According to r2SCAN+U, MnVO4 (space group P-1) has a volumetric mass density of 4.63 g/cm^3 and a decomposition energy (negative if stable) of 21 meV per atom.